1. ZnAlON (Pmc2₁, #26), free holes: HSE06+SOC Seebeck coefficient at 600 K (doping 1e+18 per cm³) 705 μV/K, Seebeck coefficient at 600 K (doping 1e+19 per cm³) 507 μV/K, Seebeck coefficient at 600 K (doping 1e+20 per cm³) 312 μV/K, Seebeck coefficient at 600 K (doping 1e+21 per cm³) 134 μV/K